DFT results

Q: What does rev-vdW-DF2 give for the reaction Ru(cymene)(tmm)* → Ru(cyclo[C(C(CH3)2)CHCHC(CH3)CHCH])(tmm)* + H* on Ru(0001) precovered with 5.0 H per nm² (1.59 nm² cell, cymene: p-cymene, tmm: trimethylenemethane) (remark: this method missed its lab check on clean surfaces' barriers; the search may have missed a lower arrangement of the layer; any barrier to entering the layer is left out)?
A: The transition-state energy relative to the gas-phase reactant is -1.46 eV.

Task: estimate the RPBE//rev-vdW-DF2 result for the dissociation of adsorbed HCOOH into adsorbed HCOO and H on F-precovered Mo(110) (7.1 F atoms per nm²) (1.12 nm² cell) (remark: the layer rearranges into a higher form than its reference, and a lower one may exist; any barrier to entering the layer is left out; further bonds break past the saddle).
Answer: transition-state energy relative to the gas-phase reactant 0.79 eV